DFT results

- Sr4LaBiSe4 (space group I4/m): r2SCAN net magnetization 0.00 μ_B/atom
- monoclinic V4Mn5Co (space group No. 12): r2SCAN rigidity modulus 89 GPa, elastic modulus (E) 211 GPa
- tetragonal Tc2Si (space group No. 139): RPA on RPBE's orbitals, for r²SCAN's lowest face γ_RPA 2.63 J m-2
- tetragonal CuAl4P7 (space group No. 88): HSE06 theoretical band gap 1.37 eV
- Mg3SbN (space group Pm-3m): r2SCAN ΔEf -0.76 eV/atom
- Sr47Mg23Al2P48 (space group Pm): LAK cell volume per atom 27.2 Å^3/atom
- hexagonal YGaO3 (space group P63cm): r2SCAN density ρ 5.58 g cm⁻³, energy relative to competing phases 38 meV/atom, atomization energy per atom 6.09 eV/atom
- rhombohedral ErNiAl4Ge2(10-14) slab (space group No. 166), non-spin-polarized: LDA workfunction 4.27 eV
- orthorhombic RbNaTiGeO5 (space group No. 39): r2SCAN net magnetization 0.00 μ_B/atom
- triclinic Sr7Sn23Sb2O32(100) slab (space group No. 1): r2SCAN surface energy σ 0.34 J m-2
- orthorhombic Mn2SiB2 (space group No. 65): r2SCAN maximum atomic magnetic moment μ_max 2.34 μ_B, magnetization 0.00 T, magnitude of the spin polarisation of the Fermi-level density of states 0.00 %, magnetic energy difference ΔE = E_other − EFM (lowest-energy other order) -185 meV per magnetic atom
- C4S6 (space group P21/c): HSE06 theoretical smallest valence-to-conduction band separation at the same k-point 2.35 eV
- tetragonal ZnAs2O4 (space group No. 135): a calculation of effective masses (r²SCAN on HSE06's structure, without spin-orbit coupling) splitting between the top two valence bands at the VBM 0.00 eV
- orthorhombic Cs2MgGeCl6 (space group No. 38): r2SCAN ΔEf -1.88 eV/atom
- Ga5SbAs4 (space group I-4): G0W0 with spin-orbit coupling theoretical band gap 1.07 eV
- tetragonal Ba23AgW7TcO48 (space group No. 107): r²SCANh theoretical smallest valence-to-conduction band separation at the same k-point 1.41 eV, theoretical band gap in the presence of spin-orbit coupling 1.38 eV, density ρ 6.67 g cm⁻³, energy relative to competing phases 40 meV/atom